Computed values

At the DFT-PBEsol level, CoNiGeSi in P2_1/m (remark: without LO-TO splitting) shows a top zone-centre optical mode of 411 cm⁻¹.

According to MACE-MPA-0+D3(BJ) (machine-learned potential), Hf2ZrTi2S10 in C2 (remark: without LO-TO splitting) has a top zone-centre optical mode of 340 cm⁻¹.

At the DFT (LDA) level, IrPd3 in P-3m1 (remark: without LO-TO splitting) shows a top zone-centre optical mode of 232 cm⁻¹.

At the DFT-PBEsol level, Cu2SnBi in P-6m2 (remark: without LO-TO splitting) shows a top zone-centre optical mode of 212 cm⁻¹.

According to DFT-PBEsol, FePdAs2Se2 in P2_1 (remark: without LO-TO splitting) has a top zone-centre optical mode of 309 cm⁻¹.

According to MACE-MPA-0 (machine-learned potential), Cd2MnS3 in Imm2 (remark: without LO-TO splitting) has a top zone-centre optical mode of 289 cm⁻¹.

At the DFT-PBEsol level, HfZrN2 in P-6m2 (remark: without LO-TO splitting) shows a top zone-centre optical mode of 657 cm⁻¹.

At the DFT-PBE level, NbCoPb in F-43m (remark: without LO-TO splitting) shows a top zone-centre optical mode of 232 cm⁻¹.

According to SevenNet-0 (machine-learned potential), LaSi2TaO8 in I-4m2 (remark: without LO-TO splitting) has a top zone-centre optical mode of 1016 cm⁻¹.

According to DFT-PBE, Ba3SrBi2 in Immm (remark: without LO-TO splitting) has a top zone-centre optical mode of 110 cm⁻¹.

According to DFT-PBE, Ni2GeSi in Pmn2_1 (remark: without LO-TO splitting) has a top zone-centre optical mode of 378 cm⁻¹.

According to MACE-MPA-0 (machine-learned potential), CaMgH4 in P21/m (remark: without LO-TO splitting) has a top zone-centre optical mode of 1398 cm⁻¹.

At the PET-OMAD-S+D3(BJ) (machine-learned potential) level, Al5P3As2 in R3m (remark: without LO-TO splitting) shows a top zone-centre optical mode of 467 cm⁻¹.

At the SevenNet-l3i5 (machine-learned potential) level, TaWGeSi3 in Amm2 (remark: without LO-TO splitting) shows a top zone-centre optical mode of 421 cm⁻¹.

At the DFT-PBE level, Hf2N2S in P63/mmc (remark: without LO-TO splitting) shows a top zone-centre optical mode of 620 cm⁻¹.

At the DFT-PBEsol level, Y2Sc3N5 in I4/mmm (remark: without LO-TO splitting) shows a top zone-centre optical mode of 628 cm⁻¹.